[HSE06 on r2SCAN geometries] a-InGaZnO4 (cooling rate 3 K/ps), O atom (bonded to 2 In and 1 Zn at 1.93 to 2.14 Å), defect-free quenched configuration #5 (remark: such values missed their lab check; a learned potential made the glass): ¹⁷O NMR quadrupolar coupling parameter C_Q = 4.54 MHz
[HSE06 on r2SCAN geometries] amorphous In-Ga-Zn oxide (In:Ga:Zn = 3:1:2), O atom (bonded to 3 In and 1 Zn; 2.55 Å from the defect) at interstitial H (charge -1; as a hydroxyl; nearest metals Zn at 2.4 Å, Zn at 2.4 Å, Zn at 2.5 Å, In at 2.8 Å and In at 2.9 Å) (remark: such values missed their lab check; a learned potential made the glass; metals trap two of the electrons, and in HSE06 such forms are almost never as stable as charge +1; the sign means little, as η is near 1): ¹⁷O NMR quadrupolar coupling parameter C_Q = 1.37 MHz
[r²SCAN] amorphous Ga2O3 (a-Ga2O3), O atom (bonded to 3 Ga at 1.88 to 1.96 Å), defect-free quenched configuration #4 (remark: such values missed their lab check; a learned potential made the glass): ¹⁷O NMR quadrupolar coupling parameter C_Q = 5.78 MHz, quadrupole asymmetry parameter η = 0.88
[LAK on r2SCAN geometries] In-Ga-Zn oxide (amorphous, 1:1:2 metal atomic ratio), O atom (bonded to 1 Ga and 3 Zn at 1.89 to 2.19 Å), defect-free quenched configuration #2 (remark: such values missed their lab check; a learned potential made the glass): ¹⁷O NMR quadrupolar coupling parameter C_Q = 2.33 MHz
[r²SCAN] In-Ga-Zn oxide (amorphous, 1:3:2 metal atomic ratio), O atom (bonded to 1 In, 2 Ga and 1 Zn; 3.46 Å from the defect) at interstitial H (charge +1; as a hydroxyl; nearest metals Zn at 2.4 Å, Ga at 2.4 Å, In at 2.7 Å, Zn at 3.1 Å and In at 3.1 Å) (remark: such values missed their lab check; a learned potential made the glass): ¹⁷O NMR quadrupolar coupling parameter C_Q = 1.62 MHz, quadrupole asymmetry parameter η = 0.33
[LAK on r2SCAN geometries] In-Ga-Zn oxide (amorphous, 1:2:1 metal atomic ratio), O atom (bonded to 1 In, 1 Ga and 2 Zn; 3.87 Å from the defect) at an O vacancy (charge 0; the missing O was bonded to 1 In, 1 Ga and 1 Zn; nearest metals Ga at 1.6 Å, Zn at 1.8 Å, In at 2.0 Å, Zn at 3.4 Å and Ga at 3.5 Å) (remark: such values missed their lab check; a learned potential made the glass; the sign means little, as η is near 1): ¹⁷O NMR quadrupolar coupling parameter C_Q = -1.40 MHz
[HSE06 on r2SCAN geometries] In-Ga-Zn oxide (amorphous, 5:1:3 metal atomic ratio), O atom (bonded to 1 In and 3 Zn at 1.84 to 2.21 Å), defect-free quenched configuration #1 (remark: such values missed their lab check; a learned potential made the glass): ¹⁷O NMR quadrupolar coupling parameter C_Q = -2.47 MHz
[r²SCAN] In-Ga-Zn oxide (amorphous, 1:4:1 metal atomic ratio), O atom (bonded to 2 Ga and 2 Zn; to 2 Ga and 1 Zn without the defect; 3.12 Å from the defect) at an O vacancy holding two H (charge +2; as one H on metal and a hydroxyl; the missing O was bonded to 1 In and 2 Ga; nearest metals Ga at 1.6 Å, Ga at 2.0 Å, In at 2.6 Å, Ga at 3.2 Å and Ga at 3.3 Å) (remark: such values missed their lab check; a learned potential made the glass): ¹⁷O NMR quadrupolar coupling parameter C_Q = -3.78 MHz, quadrupole asymmetry parameter η = 0.14
[r²SCAN] In-Ga-Zn oxide (amorphous, 4:1:1 metal atomic ratio), O atom (bonded to 3 In; 3.82 Å from the defect) at interstitial H (charge -1; as a hydroxyl; nearest metals In at 2.4 Å, In at 2.4 Å, In at 2.5 Å, In at 2.9 Å and Ga at 3.0 Å) (remark: such values missed their lab check; a learned potential made the glass; metals trap two of the electrons, and in HSE06 such forms are almost never as stable as charge +1; includes a lasting rearrangement of the glass): ¹⁷O NMR quadrupolar coupling parameter C_Q = 4.65 MHz, quadrupole asymmetry parameter η = 0.69
[HSE06 on r2SCAN geometries] amorphous ternary oxide containing indium and zinc in a mole ratio of 1 to 3, O atom (bonded to 2 In and 2 Zn at 1.95 to 2.25 Å), defect-free quenched configuration #1 (remark: such values missed their lab check; a learned potential made the glass): ¹⁷O NMR quadrupolar coupling parameter C_Q = 3.80 MHz
[LAK on r2SCAN geometries] In-Ga-Zn oxide (amorphous, 4:2:3 metal atomic ratio), O atom (bonded to 1 In and 2 Ga; 2.56 Å from the defect) at an O vacancy holding one H (charge -1; as H on metal; the missing O was bonded to 3 In; nearest metals In at 1.7 Å, In at 2.1 Å, In at 2.3 Å, Ga at 3.0 Å and Zn at 3.1 Å) (remark: such values missed their lab check; a learned potential made the glass; it may ionize in a larger cell; metals trap two of the electrons, and in HSE06 such forms are almost never as stable as charge +1): ¹⁷O NMR quadrupolar coupling parameter C_Q = 4.29 MHz
[r2SCAN with semicore states] amorphous In2O3, O atom (bonded to 3 In at 2.04 to 2.10 Å) (the 2nd highest in coupling of 3 such), defect-free, quenched sample 1 (remark: such values missed their lab check; a learned potential made the glass): ¹⁷O NMR quadrupolar coupling parameter C_Q = 3.77 MHz